intermetallic Mn<sub>2</sub>CuBe<sub>3</sub> [P6<sub>3</sub>/mmc]
functional: r²SCAN
heat of formation: -0.18 eV atom⁻¹

intermetallic TiVMn [P4/nmm]
functional: r²SCAN
heat of formation: -0.08 eV atom⁻¹

cobalt zirconium fluoride CoZrF<sub>7</sub> [Cmcm]
functional: r²SCAN
heat of formation: -3.15 eV atom⁻¹

K<sub>3</sub>VO<sub>3</sub>(OH) [P2<sub>1</sub>/m]
functional: r2SCAN+U+rVV10
heat of formation: -1.95 eV atom⁻¹

spinel MnSc<sub>2</sub>S<sub>4</sub>
functional: PBE
heat of formation: -1.56 eV atom⁻¹

A15 Mo<sub>3</sub>Al
functional: PBE
heat of formation: -0.23 eV atom⁻¹

LuBO<sub>3</sub> [P2<sub>1</sub>]
functional: r2SCANh
heat of formation: -3.25 eV atom⁻¹

GdYZr3N5 [R3m]
functional: r²SCAN
heat of formation: -1.93 eV atom⁻¹

Sr2Pd2Cd [Immm]
functional: r²SCAN
heat of formation: -0.61 eV atom⁻¹

LiFeMo3Cl12 [P312]
functional: r2SCAN+U+rVV10
heat of formation: -1.35 eV atom⁻¹

Cs2PtS2 [Immm]
functional: PBE
heat of formation: -0.92 eV atom⁻¹

copper chromium fluoride Cu<sub>2</sub>CrF<sub>9</sub> [C2/c]
functional: r2SCAN+U
heat of formation: -2.15 eV atom⁻¹

lithium vanadium oxide Li<sub>5</sub>V<sub>4</sub>O<sub>9</sub> [Cm]
functional: r2SCAN+U
heat of formation: -2.46 eV atom⁻¹

LiOsO3 [Pmma]
functional: r²SCAN
heat of formation: -1.43 eV atom⁻¹

thallium gold selenide TlAuSe [P6<sub>3</sub>/mmc]
functional: r2SCAN+rVV10
heat of formation: -0.21 eV atom⁻¹

Tl3TaSe4 [I-43m]
functional: HSEsol
heat of formation: -0.62 eV atom⁻¹